First-principles data

double perovskite Sr2NdBiO6(11-3) (3 O termination above O) was studied in r2SCAN meta-GGA (remark: 4f levels left out), where its offset of occupied surface levels above the VB edge equals 0.56 eV, its energy of the lowest unoccupied surface state below the CBM equals 0.34 eV and its isotropic part of the surface stress tensor (positive for tension) equals 0.4 N/m.
Within r2SCAN meta-GGA, orthorhombic-I zirconia(010) (No. 61) (O termination above Zr, O and O) is found to have an offset of occupied surface levels above the VB edge of 0.31 eV and an isotropic part of the surface stress tensor (positive for tension) of -1.0 N/m.
K3BP2(110) (No. 15) (P termination above K) was studied in r2SCAN+rVV10, where its offset of occupied surface levels above the VB edge equals 0.12 eV and its isotropic part of the surface stress tensor (positive for tension) equals -0.1 N/m.
Ca4MnF10(10-11) (No. 166) (F termination above F, Ca, F, Ca, F, F and Mn) was studied in r2SCAN+U, where its offset of occupied surface levels above the VB edge equals 0.51 eV and its isotropic part of the surface stress tensor (positive for tension) equals 1.1 N/m.